Computed values

Compound; Symmetry; System; Functional; Distance from S to its farthest first-shell neighbor [Å]; Perpendicular strain ε_⊥ along the (100) normal [%]
Rb2CsKAg4S4; C2/m; +2% biaxial strain in the (100) plane; HSE06 hybrid DFT; 2.623; -1.329